Simulation summary

Crystal & Case & Theory & Remark & Quadrupole interaction constant C_Q of the ⁷¹Ga nucleus [MHz] \\
\hline
low-density amorphous InGaZnO$_4$ (5.53 g/cm³) & Ga atom (bonded to 4 O at 1.83 to 1.91 Å), quenched sample no. 7, free of defects & HSE06 on r2SCAN geometries & such values missed their lab check; a learned potential made the glass & -19.1 \\